DFT-r2SCAN predicts that IrGaS (Pmn21) (remark: without LO-TO splitting) has a highest phonon wavenumber at q = 0 (without LO–TO splitting) of 419 cm^-1. DFT-PBEsol gives Cd3Mg2Se2Te3 (Imm2) (at a pressure of 4 GPa) (remark: without LO-TO splitting) a highest phonon wavenumber at q = 0 (without LO–TO splitting) of 312 cm^-1.